Within r2SCAN, fully quasi-harmonic, TiMoRe2 (space group Fm-3m) is found to have an orientationally averaged coefficient of linear thermal expansion α<sub>L</sub> at 300 K from fully quasiharmonic r²SCAN calculations of 5.1 ×10⁻⁶ K⁻¹.
SrHgPb (space group P6<sub>3</sub>mc) was studied in r2SCAN, fully quasi-harmonic, where its orientationally averaged coefficient of linear thermal expansion α<sub>L</sub> at 300 K from fully quasiharmonic r²SCAN calculations equals 31.8 ×10⁻⁶ K⁻¹.
Nd<sub>3</sub>Gd(BO<sub>3</sub>)<sub>4</sub> (space group P1) was studied in r2SCAN, where its orientationally averaged coefficient of linear thermal expansion α<sub>L</sub> at 300 K from fully quasiharmonic r²SCAN calculations equals 7.0 ×10⁻⁶ K⁻¹ and its percentage of the positive CTE contribution offset by negative-Grüneisen modes at 300 K (r2SCAN) equals 8 %.
monoclinic terbium niobate was studied in r2SCAN, where its orientationally averaged coefficient of linear thermal expansion α<sub>L</sub> at 300 K from fully quasiharmonic r²SCAN calculations equals 10.5 ×10⁻⁶ K⁻¹ and its percentage of the positive CTE contribution offset by negative-Grüneisen modes at 300 K (r2SCAN) equals 0.0 %.